First-principles data

formula, symmetry, case, theory, remark, result, measured
tetragonal Zr-Ga compound Zr2Ga, I4/mcm, "neutral V_Ga, 24-atom cell, Zr-rich", r2SCAN, doubtful: it includes the strain energy of another functional's geometry, ΔEf 1.12 eV, -
orthorhombic tungsten molybdenum selenide W3MoSe8, Pmm2, "neutral Mo_Se (site 1 of 4), 24-atom cell", rev-vdW-DF2, -, mean outward displacement of first-shell atoms from the defect site -0.093 angstrom; displacement d_max of the most displaced host atom 0.098 angstrom, -
antiperovskite Sr3SnO, Pm-3m, -, WC, -, volume per atom 26.6 Å^3/atom, -
trigonal indium aluminum phosphide InAl5P6, P3m1, "neutral V_Al (site 1 of 5), 48-atom cell", HSE06, -, theoretical largest Eg near the Fermi energy 1.521 eV; theoretical HOMO-LUMO gap 0.000 eV, -
TiMoRh3Co3, P4mm, -, PBEsol, -, "near-Fermi-level density of states (DOS, window half-width ≈ 0.4 eV) 0.881 states/eV per atom", -
chalcopyrite CdGeAs2, -, -, HSEsol, -, theoretical minimum vertical band gap 0.366 eV, band gap = 0.53 eV
rhombohedral platinum cobalt oxide PtCoO2, R-3m, "Bi_Co, 1 in 7", PBE, -, a-axis lattice constant 2.939 angstrom; unit cell dimension c 18.13 angstrom; average bond length at the dopant site (6 nearest neighbors) 2.242 angstrom; ΔV_atom/V_atom 7.440 %, -
(001)-oriented B20 RhSn surface, -, 10.3 Å film, r2SCAN, -, surface energy σ 1.07 J/m², -
InGa2AlSb4, R3m, "(11-20) surface, 4.4 Å film", PBEsol, -, ionization potential 4.91 eV, -
Si3C5, -, 2D sheet, GFN1-xTB (tight binding), doubtful: the cell and its end members may not have kept one structure, formation energy with respect to pure C and Si sheets of the same structure 255.6 meV atom⁻¹, -
Zr2S2TeSe, -, 2D sheet, r2SCAN, -, E_vac − E_CBM 5.12 eV, -
trigonal ZrSi3C4, P3m1, -, SevenNet-l3i5 (machine-learned potential), -, volume per atom 12.0 Å^3/atom, -
trigonal magnesium zinc selenide MgZnSe2, P3m1, -, r2SCAN, -, a-axis lattice constant 4.103 angstrom; unit cell dimension c 6.727 angstrom; density 4.193 g/cm^3; average nearest-neighbor distance ⟨dNN⟩ 2.485 angstrom; smallest interatomic separation 2.455 angstrom, -
InAl3PAs3, Pm, -, r2SCAN, -, ω_max(Γ) of the simulation cell 419.4 cm-1, -
rhombohedral sodium tantalum niobium oxide Na2TaNbO6, R3, -, PBEsol, -, conduction-band effective mass 0.61 m₀, -
triclinic Al4P2AsSb, P1, "neutral As_P (site 2 of 2), 32-atom cell", HSE06@PBE, -, theoretical largest Eg near the Fermi energy 1.417 eV; theoretical HOMO-LUMO gap 1.417 eV, -